First-principles data

r²SCAN gives Ni3PtTiSi3 (Cmm2) an average distance from Pt to its 12 nearest neighbors of 2.608 Å.

r²SCAN gives WCo2Pt (#63) an average distance from Pt to its 12 nearest neighbors of 2.639 Å.

r²SCAN predicts that MnCo2NiPt4 (#42) has an average distance from Pt to its 12 nearest neighbors of 2.692 Å.

r²SCAN gives AgRh3Ni3Pt2 (#8) an average distance from Pt to its 12 nearest neighbors of 2.690 Å and an average distance from Ni to its 12 nearest neighbors of 2.681 Å.